Task: estimate the r²SCAN result for Mn2Co2N (space group P4/mmm) (+2% biaxial strain in the (110) plane, other dimensions held).
Answer: electronic density of states near the Fermi level (within about 0.2 eV) 0.567 states/eV per atom, electron spin polarization in an energy window around EF -26.20 % and largest local spin magnetic moment μ_spin 3.217 μ_B

Q: What does DFT-LDA give for CoNi3Ge4 (space group Pm) (-1% uniaxial strain along [001])?
A: The electronic density of states near the Fermi level (within about 0.2 eV) is 0.335 states/eV per atom.

Q: What does r²SCAN+D3(BJ) give for Cu2ZnSnO4 (space group P4mm) (at 1.5 GPa)?
A: The electronic density of states near the Fermi level (within about 0.2 eV) is 0.264 states/eV per atom.

Task: estimate the SCAN result for CoCdSb2S2 (space group Pm).
Answer: electronic density of states near the Fermi level (within about 0.2 eV) 0.177 states/eV per atom

Task: estimate the revPBE result for TaNbFe4In2 (space group R-3m) (-1.2% biaxial strain in the (0001) plane) (remark: doubtful).
Answer: electronic density of states near the Fermi level (within about 0.2 eV) 0.222 states/eV per atom

Q: What does GGA-PBEsol give for α-MnTe (-1% [1-100] uniaxial strain) (remark: doubtful)?
A: The electronic density of states near the Fermi level (within about 0.2 eV) is 0.197 states/eV per atom.

Q: What does AM05 give for Au (space group I4/mmm)?
A: The electronic density of states near the Fermi level (within about 0.2 eV) is 0.282 states/eV per atom and the avg. Fermi velocity vF is 13.79 10⁵ m/s.

Q: What does DFT-LDA give for Ti3MoSi3Ge (space group Pmm2) (+2.4% biaxial strain in (001), no Poisson relaxation)?
A: The electronic density of states near the Fermi level (within about 0.2 eV) is 0.646 states/eV per atom.

Task: estimate the DFT-LDA result for a sheet of WReS4 (+1% biaxial strain in its plane).
Answer: electronic density of states near the Fermi level (within about 0.2 eV) 0.513 states/eV per atom

Task: estimate the PBE+D3 result for CuO (space group P4_2/mmc) ((001) biaxial strain, ε = -0.8%).
Answer: electronic density of states near the Fermi level (within about 0.2 eV) 0.557 states/eV per atom and avg. Fermi velocity vF 2.987 10⁵ m/s

Q: What does GGA-PBEsol give for CsCl-type SiRu?
A: The electronic density of states near the Fermi level (within about 0.2 eV) is 0.113 states/eV per atom, the G_VRH is 121.0 GPa, the isotropic Young's modulus in the Voigt–Reuss–Hill (VRH) scheme is 316.9 GPa, the elastic modulus C11 is 536.3 GPa, the elastic modulus C12 is 147.5 GPa and the elastic modulus C44 is 87.24 GPa.

Q: What does GGA-PBEsol give for Cr4ZnSiC2 (space group P-6m2)?
A: The electronic density of states near the Fermi level (within about 0.2 eV) is 0.682 states/eV per atom.